Calculated properties

formula & space group & case & method & remark & result & lab value \\
\hline
MoWTl2O8 & Cmmm & - & DFT (PBEsol) & - & average DOS within approximately ±0.4 eV of the Fermi level 0.298 states/eV per atom; relative energy vs. Immm ordering 1.707 meV per atom & - \\
ScRu2P2 & I4/mmm, no. 139 & - & RPA@r2SCAN & - & ΔH_f -0.92 eV atom⁻¹ & - \\
CaCoCu4O6 & Pmm2 & - & DFT (PBEsol) & - & cell volume per atom 10.7 Å3/atom & - \\
cubic inverse perovskite Ca3GeO & - & - & HSE12s & doubtful & median optical excitation energy 2.783 eV & - \\
Zr4Te5S & C2/m, no. 12 & - & DFT-LDA & doubtful & average DOS within approximately ±0.2 eV of the Fermi level 0.369 states/eV per atom & - \\
Ge5Si2 & R3m, no. 160 & at a pressure of 6 GPa & DFT (PBEsol) & doubtful: the gap is so narrow that the bands may be inverted & hole effective mass m_h* harmonically averaged over directions 0.117 m_0 & - \\
hexagonal Ni2Si & - & - & LAK & doubtful: it includes the strain energy of another functional's geometry & ΔH_f -0.35 eV atom⁻¹ & Ni2Si (Pnma): formation enthalpy -132 kJ/mol \\
LaOs2In2B & P4/mmm & - & HSE06 hybrid DFT & - & average DOS within approximately ±0.2 eV of the Fermi level 0.192 states/eV per atom & - \\